At the HSE06+MBD-FI (on r2SCAN+D4's structures) level, Nb₃Te₂ (I4/mmm) (scheme: MBD-FI, parts: layers) shows an exfoliation energy in HSE06+MBD-FI of 32.48 meV/Å².

At the HSE06+MBD-FI (on r2SCAN+rVV10's structures) level, TiTe₅ (Cmcm) (scheme: MBD-FI, parts: layers) shows an exfoliation energy in HSE06+MBD-FI of 16.1 meV/Å².

According to HSE06+MBD-FI (on r2SCAN+D4's structures), Ta2Se (P4/nmm) (scheme: MBD-FI, parts: layers) has an exfoliation energy in HSE06+MBD-FI of 36.0 meV/Å².

According to HSE06+MBD-FI, TiS₃ (P2₁/m) (scheme: MBD-FI, parts: layers) has an exfoliation energy in HSE06+MBD-FI of 17.2 meV/Å².

According to HSE06+MBD-FI (on r2SCAN+rVV10's structures), VS₃ (P2₁/m) (scheme: MBD-FI, parts: layers) has an exfoliation energy in HSE06+MBD-FI of 17.9 meV/Å².